orthorhombic TaW5 (space group Cmmm), at a pressure of 6 GPa
functional: HSE06
remark: without LO-TO splitting
ω_max(Γ): 235 1/cm

tetragonal ordered Sc0.25In0.25Al0.5N (space group P-4m2), at a pressure of 5 GPa
functional: BLYP
atomic volume: 12.8 A^3/atom